Q: What does r2SCAN meta-GGA give for an In atom (bonded to 5 O and 1 H; to 6 O without the defect; 2.21 Å from the defect) at an O vacancy holding one H (charge +1; as H on metal; the missing O was bonded to 2 In and 2 Ga; nearest metals Ga at 1.8 Å, In at 2.2 Å, Ga at 2.3 Å, In at 2.4 Å and Ga at 3.4 Å) in amorphous In-Ga oxide (In:Ga = 2:1) (remark: such values missed their lab check, which had only other elements; a learned potential made the glass; the structure isn't a minimum in HSE06)?
A: The ¹¹⁵In quadrupolar coupling constant C_Q is -186 MHz and the quadrupolar asymmetry parameter ηQ is 0.58.

Task: estimate the LAK on r²SCAN geometries result for an In atom (bonded to 5 O; 3.14 Å from the defect) at interstitial H (charge -1; as a hydroxyl; nearest metals Zn at 2.4 Å, In at 2.8 Å, In at 2.9 Å, In at 3.0 Å and In at 3.1 Å) in In-Zn-O in the amorphous phase (In:Zn at. ratio 2:1) (remark: such values missed their lab check, which had only other elements; a learned potential made the glass; metals trap two of the electrons, and in HSE06 such forms are almost never as stable as charge +1).
Answer: ¹¹⁵In quadrupolar coupling constant C_Q -253 MHz

Task: estimate the HSE06 on r²SCAN geometries result for an In atom (neighbours O at 2.07, 2.11, 2.15, 2.18, 2.26 and 2.40 Å; nearest metal In at 3.16 Å; 3.19 Å from the defect) at interstitial H (charge +1; as a hydroxyl; nearest metals In at 2.5 Å, In at 2.7 Å, In at 2.9 Å, In at 3.2 Å and In at 3.3 Å) in In-Ga-O in the amorphous phase (In:Ga at. ratio 3:1) (remark: such values missed their lab check, which had only other elements; a learned potential made the glass).
Answer: ¹¹⁵In quadrupolar coupling constant C_Q 205 MHz and quadrupolar asymmetry parameter ηQ 0.75

Task: estimate the r2SCAN meta-GGA result for an In atom (bonded to 6 O; 3.54 Å from the defect) at an O vacancy holding one H (charge -1; as H on metal; the missing O was bonded to 1 In, 1 Ga and 2 Zn; nearest metals Ga at 1.8 Å, Zn at 1.8 Å, In at 2.4 Å, Zn at 2.4 Å and Ga at 2.6 Å) in amorphous In-Ga-Zn-O (In:Ga:Zn = 3:2:1) (remark: such values missed their lab check, which had only other elements; a learned potential made the glass; it may ionize in a larger cell; metals trap two of the electrons, and in HSE06 such forms are almost never as stable as charge +1).
Answer: ¹¹⁵In quadrupolar coupling constant C_Q 111 MHz and quadrupolar asymmetry parameter ηQ 0.34